DFT results

HfWN (hafnium tungsten nitride) [P31m], (11$\bar{2}$0) biaxial strain, ε = +1.6% by r²SCAN → strain normal to the (11-20) plane -1.177 %